First-principles data

With PET-OMAD-S+D3(BJ) (machine-learned potential), we obtain for InLi2RbCl6 (space group R-3, #148) a volume of 25.8 Å³ per atom.

Calculations on FeCd4OTe4 (space group I-4, #82) with DFT (r2SCAN) yield a volume of 29.1 Å³ per atom.

With PET-OMat-S+D3(BJ) (machine-learned potential), we obtain for VTe2H (space group R3m) a volume of 17.4 Å³ per atom.

With rVV10, we obtain for SnPd5Te2 (space group I4/mmm, #139) a volume of 20.8 Å³ per atom.

Calculations on Ga2PdLaSi (space group Imm2, #44) with r2SCAN+SOC yield a volume of 19.0 Å³ per atom.

Calculations on Y2Zn3 (space group Cmcm) with PET-MAD-S 1.6 (machine-learned potential) yield a volume of 21.3 Å³ per atom.

With DFT (r2SCAN), we obtain for Pd2ZrSr (space group P4/mmm, #123) a volume of 22.1 Å³ per atom.

With DFT (PBEsol), we obtain for ZnSr2Sb2 (space group Ibam, #72) a volume of 30.9 Å³ per atom.

With DFT (r2SCAN), we obtain for Ag3PTe2S2 (space group Pc) a volume of 26.3 Å³ per atom.

Calculations on Cs2LiAgTiTe4 (space group P2) with PET-MAD-S 1.6 (machine-learned potential) yield a volume of 36.4 Å³ per atom.

Calculations on KCs2I3 (space group P-3m1, #164) with hybrid DFT (HSE06) yield a volume of 54.7 Å³ per atom.

Calculations on CdPbBr2I2 (space group P-1, #2) with r2SCAN+rVV10 yield a volume of 35.7 Å³ per atom.

Calculations on PbRhSc3Y3Si (space group P-6, #174) with PET-OMAD-S (machine-learned potential) yield a volume of 23.1 Å³ per atom.

Calculations on MoTiN (space group P4/nmm, #129) with PET-MAD-S 1.6 (machine-learned potential) yield a volume of 11.7 Å³ per atom.

Calculations on Zn2La2SiGe (space group C2/m, #12) with hybrid DFT (HSE06) yield a volume of 22.9 Å³ per atom.

Calculations on WNb2Si6 (space group C222, #21) with PET-OMAD-S (machine-learned potential) yield a volume of 14.0 Å³ per atom.